Calculated properties

PdPtNi2Ge2 (space group P4mm), SL with (m, n) = (1, 1) / PET-OMat-S (machine-learned potential) / enthalpy of formation -0.42 eV per atom
gallium selenide, isolated sheet / PBEsol+D3(BJ) / calculated E_gap 1.81 eV
Cs2SnGeCl2Br4 (space group Cm), SL with (m, n) = (1, 1) / PBEsol / mean Ge–neighbor distance (3 nearest neighbors) 2.548 Å / mean Sn–neighbor distance (3 nearest neighbors) 2.759 Å
MoWFe2Pt4 (space group P4/mmm), SL with (m, n) = (2, 2) / r2SCAN / magnetic moment 0.91 Bohr magnetons per atom
MnCo (space group Cmcm) / PBEsol / mean atomic volume 10.1 A^3/atom
TiNbPd4Al2 (space group P-3m1), SL with (m, n) = (2, 2) / PBEsol / average DOS within approximately ±0.4 eV of the Fermi level 0.612 states/eV per atom
ZrSeHI, isolated sheet, parallel bilayer, Se-on-H stacking / vdW-DF-cx (remark: doubtful) / VBM depth below vacuum 2.83 eV
WIr2 (space group C2/m) / r²SCAN+D3(BJ) / average DOS within approximately ±0.4 eV of the Fermi level 0.775 states/eV per atom
NbMoIr2Co4 (space group Pm), SL with (m, n) = (1, 1) / r2SCAN / mean atomic volume 12.7 A^3/atom
ScNbCN (space group P-6m2), SL with (m, n) = (2, 2) / optPBE-vdW / average DOS within approximately ±0.4 eV of the Fermi level 0.358 states/eV per atom
FeNiCo6Al4 (space group Pmmm), SL with (m, n) = (1, 1) / PBEsol / enthalpy of formation -0.38 eV per atom
Zr2CuAsP (space group P3m1), SL with (m, n) = (2, 2) / MS2 / average DOS within approximately ±0.4 eV of the Fermi level 0.419 states/eV per atom
MoSe2F (space group R-3m) / r2SCAN (remark: doubtful: the cell's symmetry or starting geometry may have kept it from a lower structure) / average DOS within approximately ±0.4 eV of the Fermi level 0.516 states/eV per atom
MnMoIr6 (space group P-6m2), SL with (m, n) = (1, 1) / TM (remark: doubtful: it includes the strain energy of another functional's geometry) / enthalpy of formation -0.23 eV per atom
MgCdY6Al4 (space group P4/mmm), SL with (m, n) = (1, 1) / r2SCAN / ρ 4.398 g/cc / mean nearest-neighbour distance 3.143 Å
Zn2SnPbPBi2Sb (space group P1), SL with (m, n) = (1, 1) / PET-OMat-S (machine-learned potential) / enthalpy of formation 0.04 eV per atom